Computed values

TaMoFe4 [P-3m1], +2.4% biaxial strain parallel to (0001), zero out-of-plane strain by EAM (force field) → E_strain 22.73 meV atom⁻¹, mean biaxial stress (tension positive) 11.14 GPa